First-principles data

Formula & Symmetry & Case & Functional & Electronic DOS in a window of about ±0.4 eV centered on the Fermi energy [states/eV per atom] \\
\hline
orthorhombic BaAuIn2Si (barium gold indium silicide) & Fmm2, no. 42 & - & GGA-PBEsol & 0.365 \\
tetragonal Sr-Au-Ag compound SrAu2Ag2 & I4/mmm, no. 139 & Pb at the Ag position (Pb_Ag), 1 in 10 & r²SCAN & 0.353 \\